compound & symmetry & functional & remark & formation enthalpy [eV/atom] \\
\hline
Li2InICl2 & I-42m & rMS-RPBEl & - & -1.25 \\
CaIn2Se4 & P-42m & PET-OMat-S (machine-learned potential) & - & -0.88 \\
Ta2W3TiC6 & P4mm & BLYP & doubtful: it includes the strain energy of another functional's geometry & -0.27 \\
Sc4Al3N7 & R3m & DFT (PBEsol) & - & -1.69 \\
HfSi2C3 & P3m1 & rev-vdW-DF2 & - & 0.46 \\
SrPtGa & P213 & MACE-MPA-0 (machine-learned potential) & - & -0.85 \\
Hf2Co2Pt & P4/mbm & AM05 & - & -0.63 \\
NbVB6 & Cm & SOGGA & - & -0.51 \\
MoReSe4 & P-6m2 & mBEEF & doubtful: it includes the strain energy of another functional's geometry & -0.24 \\
Hf2SnSSe5 & Cm & SCAN+rVV10 & - & -1.09 \\
HgCd3Se2Te2 & R3m & hybrid DFT (HSE06) & - & -0.57 \\
MgPdGa & I4mm & DFT (PBEsol) & - & -0.57 \\